Computed values

compound, space group, system, theory, remark, result, lab value
K-Hg compound KHg, P-1, -, r2SCAN, -, shear modulus μ 5 GPa; E 12 GPa, -
AgBS2, I-42d, P(S), "r2SCAN, against HSE06's band edges", -, "donor depth below E_c 2.62 eV; trap depth of the deepest defect level, relative to the nearest band edge 1.29 eV; depth of the impurity acceptor level above the top of the valence band 1.29 eV", -
promethium titanium niobium oxide (PmTiNbO6), P312, -, HSE06, 4f moments left out, net magnetic moment μ 0.00 μB per atom, -
Cu2SiTe3, Cc, -, r2SCAN+rVV10, -, volumetric mass density 5.82 g/cm³; energy relative to competing phases 21 meV per atom; E_coh 3.52 eV/atom, Cu2SiTe3 (phase not stated): density = 5.47 g/cm³
calcium lead titanium oxide (CaPb7Ti8O24), P4mm, -, B3LYP, -, volumetric mass density 6.60 g/cm³; energy relative to competing phases 8 meV per atom, -
LiAlSe2, I-42d, -, r2SCAN+rVV10, -, formation energy per atom -1.25 eV/atom, -
manganese tin oxide (MnSn2O6), P4_2/mnm, -, r2SCAN+U, -, volumetric mass density 6.43 g/cm³; energy relative to competing phases 40 meV per atom, -
neodymium copper oxide (Nd4Cu2O7), C2/m, -, r2SCAN, -, mean atomic volume 14.8 A^3/atom, -
In-Sn compound In3Sn, C2/m, -, r2SCAN, -, net magnetic moment μ 0.00 μB per atom, -
SrSiF6, R-3m, -, r2SCAN, -, bulk elastic modulus 71 GPa, -
Heusler Fe2TiAl, -, (1 0 0)-oriented surface, RPBE, -, DFT (RPBE) adsorption energy for H* -0.49 eV, -
silver magnesium chromium fluoride (Ag24Mg7CrF48), P-1, -, r2SCAN, -, volumetric mass density 5.84 g/cm³; energy relative to competing phases 28 meV per atom; E_coh 3.57 eV/atom; total density of states (TDOS) at E_F 0.22 per eV per atom, -
Be2Sn2AsP3, C2, Ti(Sn), "the study of a defect (r2SCAN, along one configuration coordinate)", -, defect luminescence FWHM at room temperature 0.16 eV, -
cobalt gallium oxide (CoGa2O4), P4_122, -, r2SCAN, -, net magnetic moment μ 0.21 μB per atom, -
cesium manganese iridium fluoride (Cs12MnIr3F28), Immm, -, HSE06, -, calculated energy gap 2.20 eV, -
double perovskite La2MnTiO6, -, (1 1 -3)-oriented surface, r2SCAN, -, surface energy γ 1.08 J m-2, -
barium tantalum oxide (BaTa2O6), P-31m, -, r2SCAN+rVV10, -, net magnetic moment μ 0.00 μB per atom, -
Zr-Au-In compound ZrAuIn, F-43m, -, QSGW with the vertex, -, bandgap E_g (QSGW + vertex) 0.54 eV; smallest direct gap in vertex-corrected quasiparticle self-consistent GW 0.63 eV, -
palladium ruthenium niobium telluride (PdRu2Nb4Te12), C2/m, -, r2SCAN+rVV10, -, interlayer slip barrier per unit area 5.87 meV/Å²; barrier height for layer gliding (at the higher-barrier gap where there are two) 5.87 meV/Å², -
FeRu, Pm-3m, (101) surface, r2SCAN, -, surface energy γ 2.60 J m-2, -
AgBi3Te5, P3m1, (0001) surface, r2SCAN+rVV10, -, surface energy γ 0.18 J m-2, -
Hf-Sn compound Hf5Sn2, R-3m, -, r2SCAN, the magnetic order is undecided, net magnetic moment μ 0.00 μB per atom, -
S2O5F2, P-42_1c, (3 0 1)-oriented surface, r2SCAN+rVV10, -, surface energy γ 0.13 J m-2, -
Lu8NiGe3O20, P1, -, HSE06, -, calculated direct band gap 1.78 eV, -